Computed values

Formula & Symmetry & Theory & c44 [GPa] & Hill-averaged Poisson ratio & Longitudinal sound speed in the polycrystalline material [km/s] & vt (polycrystal) [km/s] & Debye temperature from elastic wave velocities [K] \\
\hline
Ti4Ag3AuCd8 & I4/mmm, no. 139 & MACE-MPA-0 (machine-learned potential) & 48.06 & 0.325 & 3.590 & 1.827 & 227.3 \\